Computed values

hybrid DFT (HSE06) predicts that Mo substituting for Ta in ScGe2TaO8 in No. 82 (1 in 4) has a computed widest gap near the Fermi level of 2.793 eV, a computed gap between filled and empty levels of 2.793 eV, a net spin moment of the cell of 1 μB and a largest spin moment on one atom of 0.693 μB.
DFT (PBEsol) gives Co13Pd in Cm a density of states within about 0.4 eV of the Fermi level of 0.959 states/eV per atom, a spin polarisation near the Fermi level of -52.66 % and a largest spin moment on one atom of 1.751 μB.
DFT (PBEsol) gives a neutral Pb vacancy (next to 3 S and 3 Se) in Pb3SSe2 in P21/m (24-atom cell, from the pure elements) a defect formation energy of 2.26 eV.
HSEsol+SOC predicts that GaInTe3 in No. 14 has a computed smallest direct gap of 1.099 eV.